When Ba2EuI6 (P-62m, hexagonal) is calculated with r²SCAN+rVV10, the electron mass (in the ab plane) is 0.53 m_e and the electron mass (along c) is 0.45 m_e.
When BiCaF5 (P21/c, monoclinic) is calculated with DFT-r2SCAN, the electron mass (at 7° from a) is 0.69 m_e, the electron mass (at 7° from the normal to the ab plane) is 0.88 m_e and the electron mass (along b) is 1.5 m_e.
We ran r²SCAN+rVV10 on Bi4Se5S (C2/m) and found that its electron mass (along b) is 0.14 m_e, its electron mass (at 2° from c) is 0.20 m_e and its electron mass (at 2° from the normal to the bc plane) is 0.68 m_e.
When Li3CmS3 (R-3, rhombohedral) is calculated with DFT-r2SCAN, the electron mass (in the ab plane) is 7.9 m_e and the electron mass (along c) is 45 m_e.